crystal	space group	expt.	functional	static permittivity
Al5C6Mg3Sc	Cm	-	r²SCANh	25.3
HfSi	F-43m	-	HSEsol	24.7
WO3	Cc	WO3 (P21/c): static permittivity = 300	r²SCAN+U	50.1
F6SnTi	P1	-	r2SCAN	22.2
NaAlSi6O(CN2)4N6	P21	-	PBE0	5.7
F5LuZn	C2/c	-	PBE0	5.2
F5NWZn	P4	-	r²SCANh	6.8
Mg2Ti3O8	P1	-	PBE0	30.1